Simulation summary

## fluorinated bixbyite In2O3(111) with a bridging fluorine density of 3.4 × 10¹⁴ cm⁻², F atom (in F5Mo; bonded to Mo; one of 3 alike) of reacted MoF6 (split into F5MoO (with O from the slab, on In) and F (on In)), at a coverage of 0.56/nm²
r²SCAN on r²SCAN+rVV10 geometries results
remark: other products may be lower; less sure, as electrons probably drifted into a level that the hole pulls down
Bader charge on core-ionised F, counting the hole's positive charge: 0.07 e
Bader electron gain ΔN of the adsorbate in response to core ionization (overestimates the transferred charge): 0.35

## antipolar orthorhombic (Pbca) ZrO2 with Ga on 12.5% of the cation sites and compensating vacancies on 3.12% of the O sites, clamped to the polar phase's (001) plane at +2% biaxial strain, in its own lowest orientation, one quasi-random Zr28Ga4O62 cell
r²SCAN+rVV10 results
cell volume normalized per cation site: 33.93 Å3
mean in-plane stress (tensile positive): 8.0 GPa

## monoclinic hafnium(IV) oxide (No. 14), substitutional Sc impurity at the Hf site next to a substitutional C impurity at the O site, charge +1, spin 1, on the O site with 3 Hf at a mean 2.08 Å, about C1 symmetry, nucleus: Hf with 6 O at 2.04 to 2.27 Å and 1 C at 2.46 Å, 2.46 Å from the atom with the most spin
PBEsol on HSE06 geometries results
remark: the ground state is unsure; the isotropic part lacks core polarization
¹⁷⁷Hf Fermi contact hyperfine interaction: 49.4 MHz
¹⁷⁷Hf anisotropic hyperfine parameter b (A∥ = a + 2b): 4.71 MHz

## amorphous InZnO_x (In/Zn = 1/2), O atom (bonded to 2 In and 2 Zn; 3.68 Å from the defect) at interstitial H (charge +1; as a hydroxyl; nearest metals Zn at 2.3 Å, In at 2.5 Å, In at 2.6 Å, In at 2.8 Å and In at 2.9 Å)
DFT-r2SCAN results
remark: such values missed their lab check; a learned potential made the glass
C_Q(¹⁷O): 2.96 MHz
asymmetry parameter η of the electric field gradient tensor: 0.19

## the transition state of the gas-phase protolysis InCp + CH3CH2OH → In(CH3CH2O) + CpH, singlet path
ωB97X-D3(BJ) results
imaginary frequency magnitude: 1029 cm-1
sum of Hirshfeld charges on the atoms of the first reactant: 0.12 e

## IrSi (iridium monosilicide) (No. 62), Cl in an interstitial position, minimum-energy Cl site, neighbors: 1 Si and 3 Ir, Si dislodged from host lattice sites, HCl precursor giving off H2
DFT-r2SCAN results
remark: not checked against measurements; the small cell strains the interstitial, raising its energy
heat of solution without zero-point correction: 5.74 eV
dissolution energy including zero-point vibrational energy: 5.76 eV

## clean rutile GeO2(110) surface after O → 2 Cl exchange at 1.9 O sites per nm², surface area of 1.07 nm² per cell
r²SCAN+rVV10 results
remark: sensitive to the slab's thickness
energy of the highest occupied electronic state in the slab's upper half, with the vacuum level at zero: -7.99 eV
E_LUMO − E_vac for the upper half of the slab: -5.34 eV

## monoclinic ZrO2 (P21/c), interstitial C, net spin 1 μB at charge -1 and 0 μB at charge -2, in a metastable form at charge -1
DD-r²SCAN results
remark: one charge is never the lowest (negative U); such values missed their lab check
vertical transition energy for radiative electron capture, initial charge state -1: 1.23 eV
vertical excitation energy from the defect level to the CBM, initial charge state -2: 3.47 eV

## amorphous InZnO_x (In/Zn = 2/1), O atom (neighbours Zn at 1.91 Å (which has 4 O), Zn at 1.92 Å (4 O), In at 2.09 Å (5 O), Zn at 2.11 Å (5 O); 3.36 Å from the defect) at an O vacancy holding one H (charge -1; as H on metal; the missing O was bonded to 3 In; nearest metals In at 1.9 Å, In at 2.0 Å, In at 2.7 Å, Zn at 3.0 Å and Zn at 3.1 Å)
LAK ΔSCF on r²SCAN geometries results
remark: not checked against measurements; a learned potential made the glass; it may ionize in a larger cell; metals trap two of the electrons, and in HSE06 such forms are almost never as stable as charge +1; without the cell's charged background, about 0.2 eV higher per unit of positive charge
XPS chemical shift ΔE_b of the O 1s level relative to its mean in the defect-free film: -0.11 eV

## TiC(100)-supported Al_3 cluster (bare support), most stable configuration found, no reaction with the surface
RPBE results
remark: the same calculation in r2SCAN+rVV10 missed its lab check
per-atom dissociation energy of the supported cluster into isolated adatoms: 0.41 eV
energy cost of splitting off one atom as an isolated adatom: 0.88 eV
E_f/atom, referenced to the bulk metal: 0.48 eV
E_bind per atom, free-atom reference (positive = stable): 2.67 eV

## short-circuited Mo(110)/Pca2_1-Hf0.5Zr0.5O2(001)/Mo(110) heterostructure, 8 cation planes, ordered alloy, strained bcc Mo (film lattice), abrupt monodomain, P vs cubic fluorite, top interface with 100% V outermost cations and +1/2 O per outermost cation, P away from the top interface
LDA on r²SCAN+rVV10 geometries results
remark: not checked against measurements; sensitive to spin
out-of-plane electric field E_z inside the film (negative if antiparallel to P): -4.1 MV/cm

## 3C-carborundum (No. 216), substitutional Sr impurity at the Si site, charge state +2, 2 unpaired electrons
PBEsol (partly with r²SCAN force constants) + T-matrix results
remark: not checked against measurements; the defect's scattering is probably a little low; a charged defect's resonance can depend on the cell's size; leaves out scattering by the defect's spin or reorientation; from a small supercell, whose images affect the defect strongly
lowest resonance frequency in phonon scattering from the phase shifts, including broad resonances: 1.8 THz

## HfSiO4 (I41/amd), Si on Hf's site next to Y on Hf's site, charge -2, spin 1/2, about C1 symmetry, nucleus: O with 2 Si at 1.65 to 1.74 Å and 1 Y at 2.32 Å, 1.74 Å from the atom with the most spin
PBEsol on HSE06 geometries results
isotropic part of the ¹⁷O hyperfine tensor: -28.0 MHz
electron–nuclear dipolar coupling constant T for ¹⁷O (A∥ = A_iso + 2T): -7.24 MHz
nuclear quadrupole coupling constant of ¹⁷O: -4.14 MHz
Voronoi atomic spin population ρ: 0.044 electrons

## Si4O5N2 on (001)-oriented Si, Si atom (bonded to 1 O at 1.61 Å, 2 N at 1.74 to 1.76 Å and 1 Cl at 2.04 Å; bonded to the added Cl; 1.8 Å into the amorphous Si4O5N2 from the interface) at a Si dangling bond (backed by two N and one O) with added Cl (charge 0; 2.3 Å into the amorphous Si4O5N2 from the interface) in a stack
HSE06 ΔSCF results
remark: atoms' shifts narrowly missed their lab check; one small model of the interface; the frozen core made Si's shifts 12% too large in test molecules
E_B(Si 2p, with defect) − E_B(Si 2p, same atom without defect): 0.75 eV

## splitting of chemisorbed Al(CH3)F into adsorbed Al(CH3) and a fluorine adatom on Al-terminated NiAl(100)
RPBE//rev-vdW-DF2 results
forward activation barrier from the adsorbed reactant: 0.33 eV

## MgO (magnesium monoxide), substitutional Re impurity at the Mg site, charge +2, spin 3/2, about Oh symmetry, nucleus: Re with 6 O at 2.04 Å, part of the defect and with the most spin
r²SCAN on HSE06 geometries results
Voronoi atomic spin population ρ: 2.194 electrons